Calculated properties

PBE0-D3(BJ)//ωB97X-D3(BJ) gives the gas-phase dissociative electron attachment e⁻ + LiCp → Li⁻ + Cp (remark: not checked against measurements) a thermochemical threshold at 0 K of 3.03 eV.
PBE0-D3(BJ)//ωB97X-D3(BJ) predicts that the gas-phase dissociative ionization e⁻ + SiH(NHMe) → SiH⁺ + NHMe + 2 e⁻ (remark: not checked against measurements) has a thermochemical threshold at 0 K of 12.26 eV.
ωB97M-V//ωB97X-D3(BJ) predicts that the gas-phase dissociative electron attachment e⁻ + Ir(dmae)2 → Ir(dmae) + dmae⁻ (dmae: 2-dimethylaminoethoxo) (remark: not checked against measurements) has a thermochemical threshold at 0 K of 4.08 eV.
ωB97M-V//ωB97X-D3(BJ) gives the gas-phase dissociative ionization e⁻ + P(vinyl)2 → P(vinyl)⁺ (rearranged) + C2H3 + 2 e⁻ (remark: not checked against measurements) a thermochemical threshold at 0 K of 11.89 eV.
PBE0-D3(BJ)//ωB97X-D3(BJ) gives the MnO2Cl⁺ + O + 2e⁻ channel in electron ionization of gaseous MnO3Cl (remark: not checked against measurements; the double hybrid and the other functionals disagree) a thermochemical threshold at 0 K of 13.69 eV.
r²SCAN-D4//ωB97X-D3(BJ) gives the gas-phase dissociative electron attachment e⁻ + BHMeCl → BHMe + Cl⁻ (remark: not checked against measurements) a thermochemical threshold at 0 K of 1.67 eV.
PBE0-D3(BJ)//ωB97X-D3(BJ) predicts that the gas-phase ion-pair formation e⁻ + Nb(O)Me → NbO⁺ + CH3⁻ + e⁻ (remark: not checked against measurements) has a thermochemical threshold at 0 K of 9.84 eV.
PBE0-D3(BJ)//ωB97X-D3(BJ) predicts that the loss of H⁻ from MoH2F2 on gas-phase electron attachment to leave neutral MoHF2 (remark: not checked against measurements; a ground state's spin is unsure) has a thermochemical threshold at 0 K of 1.91 eV.